First-principles data

- orthorhombic NbZr6Hf [Amm2]: r²SCAN density of states at the Fermi energy including spin-orbit interaction 0.86 per eV per atom, cohesion energy calculated with SO coupling 5.66 eV atom⁻¹
- triclinic C18H14F4I2N2S2 [P-1]: r2SCAN+rVV10 first-order pressure coefficient of the electronic gap 41.9 meV/GPa, calculated V(dE_g/dV) -0.39 eV, calculated hydrostatic deformation potential of the lowest direct gap (dE/d ln V) -0.69 eV, inverse volume compressibility 9.3 GPa
- orthorhombic PdMg2Sc3 [Cmmm]: r²SCAN electric field gradient Vzz at Pd -3.75 ×10²¹ V/m², EFG asymmetry parameter η at the Pd site 0.41, absolute value of eQV_zz/h at the palladium nucleus 59.8 MHz, maximum palladium nuclear quadrupole resonance (NQR) frequency 17.4 MHz
- orthorhombic PdTi4N2 [Cmcm]: r²SCAN electric field gradient Vzz at N -0.04 ×10²¹ V/m², EFG asymmetry parameter η at the N site 0.63, absolute value of eQV_zz/h at the nitrogen nucleus 0.021 MHz, maximum nitrogen nuclear quadrupole resonance (NQR) frequency 0.019 MHz
- triclinic C6H8Cu2Mo3N6O10 [P-1]: r2SCAN+rVV10 B/G ratio 2.61, longitudinal speed of sound 3.75 km s⁻¹, shear sound velocity 1.89 km s⁻¹, average sound speed v_avg 2.12 km s⁻¹, θD 283 K, minimum lattice thermal conductivity 0.84 W/mK
- tetragonal In3MgBa2Ge4 [P-4m2]: r²SCAN elastic shear modulus 18.0 GPa, elastic modulus 47.9 GPa, Poisson's ratio 0.33, theoretical density 5.84 g/cc, inverse volume compressibility 47.8 GPa, universal elastic anisotropy index 1.7
- triclinic MnFeB2O6 [P-1]: r2SCAN+U elastic shear modulus 92.5 GPa, elastic modulus 236 GPa, Poisson's ratio 0.28, theoretical density 4.20 g/cc, inverse volume compressibility 168 GPa, universal elastic anisotropy index 0.67
- trigonal Sn2Cu2HfSc [P3m1]: r²SCAN 5s orbital population per Sn atom (occupied states) 1.4, occupied Sn 5s band centre relative to EF -8.51 eV, 5p orbital population per Sn atom (occupied states) 3.3, occupied Sn 5p band centre relative to EF -3.39 eV
- tetragonal Pd2YCa2 [P4/mbm]: r²SCAN formation enthalpy -0.6 eV atom⁻¹
- trigonal GdCs3Sb2O6 [P-3m1]: r²SCAN electron effective mass 1.70 m_e
- trigonal TiPmSbO6 [P-31c]: r²SCAN electron effective mass 1.60 m_e
- VFeO4-IV: r2SCAN+U average QTAIM atomic volume of Fe 7.6 Å³, average QTAIM atomic volume of V 6.3 Å³, average QTAIM atomic volume of O 11.4 Å³